Computed values

Crystal & Space group & System & Method & Remark & Result \\
\hline
β-Ga$_2$O$_3$–β-Ga$_{1.25}$Al$_{0.75}$O$_3$ heterointerface, strained to β-Ga$_2$O$_3$ (−201) & - & - & a dielectric-dependent hybrid + spin-orbit coupling & - & band offset CBM(β-Ga1.25Al0.75O3) − CBM(β-Ga2O3) 0.594 eV; computed bandgap of β-Ga$_2$O$_3$ 5.05 eV; computed bandgap of β-Ga1.25Al0.75O3 5.73 eV \\
ReSiZr & No. 189 & single nickel impurity atom & r2SCAN & - & heat of solution of nickel on the silicon sublattice 0.94 eV; ΔH$_{sol}$(Ni on Si site) at saturation 1.64 eV; relaxation volume of Ni on the Si site -0.2 Å³ \\
TiN(100) (Fm-3m)/GaSb(100) (F-43m) contact & - & - & r2SCAN+rVV10 with HSE06 band edges & this method failed a lab check: a barrier's change between two metals on one substrate & n-type SBH 0.644 eV; p-type SBH -0.0295 eV \\
Fm-3m Al(100) on R3m ZrCl2(0001), fit 2 & - & - & r2SCAN+rVV10 with HSE06 band edges & this method failed a lab check: a barrier's change between two metals on one substrate & n-type SBH 1.14 eV; p-type SBH 0.226 eV \\
InP(110) (F-43m)/GaSb(110) (F-43m) junction & - & - & r2SCAN+rVV10 & - & interface separation energy 1.52 J/m²; minimum atom–atom distance between film and substrate 2.37 Å; interface dipole (ID) 0.0833 eV \\
Bi$_{13}$LaSc$_{26}$ & No. 38 & - & r2SCAN+rVV10 & - & crystal density 6.70 g/cm^3; formation energy ΔE$_{cp}$ relative to the most competing phases 18 meV per atom; cohesion energy 4.33 eV per atom; electronic density of states at the Fermi level N(E$_F$) 0.69 per eV per atom \\
FeB-type PtY(001) surface & - & - & r2SCAN & - & specific surface energy 1.30 J/m² \\
NaBr(100) (Fm-3m)/SrBi$_2$O$_4$(100) (C2/m) heterojunction & - & - & r2SCAN+rVV10 with HSE06 band edges & - & band offset VBM(NaBr) − VBM(SrBi$_2$O$_4$) -0.893 eV; band offset CBM(NaBr) − CBM(SrBi$_2$O$_4$) 0.912 eV \\